DFT results

* (201)-oriented BaCuSi surface (P2_13, cubic): r²SCAN surface energy γ 0.7 J/m2
* TcIn15Al16Sb31Te (Cm, monoclinic): r2SCAN+rVV10 ΔE_f -0.2 eV atom⁻¹
* Si15O8N14 (Cc): r²SCAN ΔE_f -1.8 eV atom⁻¹
* (013)-oriented ScInHfO5 surface (Pnma, orthorhombic): r²SCAN surface energy γ 0.8 J/m2
* Mo4Co3 (P6/mmm): r²SCAN incompressibility 249 GPa
* (001)-oriented CaPt2Ga2 surface (I4/mmm, tetragonal): r²SCAN surface energy γ 1.1 J/m2
* LiRhAl2 (Fm-3m, cubic): r²SCAN density 5.06 g/cm³, signed distance to the hull of all other phases (positive above) -30 meV per atom, E_coh 4.29 eV atom⁻¹, total density of states (TDOS) at E_F 0.35 per eV per atom
* ScIn2TaO6 (P312): r²SCAN incompressibility 101 GPa
* ReTcTe4 (P-1, triclinic): vdW-DF-cx net magnetization 0.0 μ_B/atom
* RbLaSi2Te2O12 (C2), (101) surface: band alignment in G0W0 (on r2SCAN's bands) ionisation energy of the most stable surface (G₀W₀) 9.12 eV, electron affinity χ of the lowest-energy surface from G_0W_0 3.60 eV
* MnIr4Ga3 (Im-3m, cubic): r²SCAN shear modulus 106 GPa, modulus of elasticity in tension 279 GPa
* Cu6AuO8 (Immm, orthorhombic): r²SCAN shear modulus 28 GPa, modulus of elasticity in tension 80 GPa